Computed values

formula & case & method & S-H distance (breaking bond) [Å] & bond order (Mayer) of the S–H bond undergoing cleavage & length of the forming Ru–S bond [Å] & MBO(Ru···S) for the bond being formed & length of the forming Ru–H bond [Å] & MBO(Ru···H) for the bond being formed \\
\hline
the transition state of the gas-phase oxidative addition Ru(cymene) + H2S → RuH(cymene)(SH) & triplet path; cymene: p-cymene & ωB97X-D3(BJ) & 1.38 & 0.86 & 2.41 & 0.56 & 2.21 & 0.11 \\